Computed values

| compound | symmetry | system | theory | result |
|---|---|---|---|---|
| TaZnAl₂ | I4/mmm, #139 | - | vdW-DF3-opt2 | elastic stiffness coefficient c13 65.27 GPa; elastic stiffness coefficient c33 265.2 GPa; elastic stiffness coefficient c44 96.80 GPa; νH 0.233; polycrystalline longitudinal sound velocity 5.630 km s⁻¹; polycrystalline transverse sound velocity 3.322 km s⁻¹ |
| VSn₂S₃Te₂Se | Cm, #8 | at the lattice parameters of TaSn₂S₃Te₂Se | rev-vdW-DF2 | mean nearest-neighbor separation 2.589 angstrom; V-site bond length averaged over the 6 nearest neighbours 2.504 angstrom |
| Rb₂AgF₅ | P4/mmm, #123 | under uniaxial strain of -1.5% in the [100] direction | LDA | electronic density of states near the Fermi level (within about 0.2 eV) 0.540 states/eV per atom; strain-induced change in total energy 0.398 meV/atom; tension-positive uniaxial stress -0.775 GPa |
| FeCo₂Ni | I4̄m2, #119 | - | r²SCAN | formation energy per atom -0.06 eV per atom |